Calculated properties

1. InGaSb₂ (space group P3m1): PET-OMAD-S (machine-learned potential) average volume per atom 31.5 Å³ per atom
2. WSTe (space group P6̄m2), uniaxially strained by +3.6% along [112̄0]: MACE-MPA-0+D3(BJ) (machine-learned potential) average volume per atom 21.5 Å³ per atom